{"compound": "near-interface O vacancy in SiO2/Si(111)", "system": "0.6 Å into the amorphous SiO2 from interface 1, at a site bonded to 2 Si", "method": "HSE06", "remark": "one site in one model", "spin-only total magnetic moment of the supercell, charge state +1 [μ_B]": 1, "minimum Si–Si distance across the vacancy (q = +1) [Å]": 3.93, "maximum on-site spin moment from Hirshfeld partitioning, on Si, charge state +1 [μ_B]": 0.54}
{"compound": "carbon interstitial (C_i) in the vicinity of the Al2O3–4H-SiC(0001) interface", "system": "4.0 Å into the amorphous Al2O3 from interface 2, the C face, (000-1), of 4H-SiC against Al2O3, bonded to 1 Al + 2 O at charge +2, bonded to 5 Al at charge -4", "method": "HSE06", "remark": "one site in one model", "spin-only total magnetic moment of the supercell, charge state 0 [μ_B]": 0.00, "d(C–O), shortest bond of the C atom, q = 0 [Å]": 1.246, "atomic charge of C in the intrinsic atomic orbital basis, charge state 0 [e]": 0.27}
{"compound": "oxygen vacancy near the a-La2O3/a-HfO2 interface", "system": "0.5 Å into the amorphous La2O3 from interface 1, at a site bonded to 1 Hf + 3 La", "method": "HSE06", "remark": "one site in one model", "spin-only total magnetic moment of the supercell, charge state -2 [μ_B]": 0.00, "minimum La–La distance across the vacancy (q = -2) [Å]": 3.32}
{"compound": "Si vacancy near the interface of HfO2/SiO2 on Si0.75Ge0.25(001) pseudomorphically strained to Si", "system": "1.6 Å into the Si0.75Ge0.25 from interface 4, the lower (001) face of Si0.75Ge0.25 against SiO2, at a site bonded to 4 Si", "method": "HSE06", "remark": "one site in one model", "spin-only total magnetic moment of the supercell, charge state -2 [μ_B]": 0.00, "minimum Si–Si distance across the vacancy (q = -2) [Å]": 3.11}
{"compound": "Ga vacancy containing 2 extra H near the interface of an amorphous Al2O3 film on amorphous InGaZnO4", "system": "2.2 Å into the amorphous InGaZnO4 from interface 1", "method": "HSE06", "remark": "one site in one model; the passivant doesn't stay bonded at the defect", "spin-only total magnetic moment of the supercell, charge state -1 [μ_B]": 0.00}
{"compound": "nitrogen on the oxygen site with added hydrogen near the interface of a-SiO2 on a-InGaZnO4", "system": "6.5 Å into the amorphous InGaZnO4 from interface 1", "method": "HSE06", "remark": "one site in one model; the passivant doesn't stay bonded at the defect", "spin-only total magnetic moment of the supercell, charge state +6 [μ_B]": 0.00}
{"compound": "a Ga vacancy near the interface of pseudomorphic Al0.5Ga0.5N on GaN(0001)", "system": "1.0 Å into the Al0.5Ga0.5N from interface 2, the N face, (000-1), of GaN against Al0.5Ga0.5N, at a site bonded to 4 N", "method": "HSE06", "remark": "one site in one model", "spin-only total magnetic moment of the supercell, charge state -1 [μ_B]": 2, "minimum N–N distance across the vacancy (q = -1) [Å]": 3.44, "maximum on-site spin moment from Hirshfeld partitioning, on N, charge state -1 [μ_B]": 0.73}
{"compound": "B_Si substitution at a Si dangling-bond site with two N and one O neighbours, near the Si2N2O/Si(001) interface", "system": "3.4 Å into the amorphous Si2N2O from interface 2", "method": "HSE06", "remark": "one site in one model", "spin-only total magnetic moment of the supercell, charge state 0 [μ_B]": 0.00, "d(B–O), shortest bond of the B atom, q = 0 [Å]": 1.418, "atomic charge of B in the intrinsic atomic orbital basis, charge state 0 [e]": 0.57}